DFT results

r²SCAN+rVV10 run on β-Si3N4(10-10) with 4.5 NH2 and 4.5 NH per nm², after replacing 0.8 NH2 per nm² by Cl, 1.32 nm² cell (remark: from a provisional projection) finished: average ICOHP of the Cl-Si bonds for added Cl coordinated to 1 Si = -6.63 eV, mean ICOBI per Cl–Si bond, added Cl with 1 Si neighbours = 0.75